| compound | symmetry | functional | remark | excess enthalpy over a mechanical mixture of Cm In3P2As and Cm Al3P2As [meV/atom] |
|---|---|---|---|---|
| Al5InP4As2 | Cm, No. 8 | LAK | doubtful: it includes the strain energy of another functional's geometry | 19.08 |